formula  symmetry  theory  magnetocrystalline anisotropy coefficient [MJ/m³]  magnetic anisotropy ΔE [meV per magnetic atom]
CoSc2  I4/mcm  r2SCAN with spin–orbit coupling  -0.21  -0.075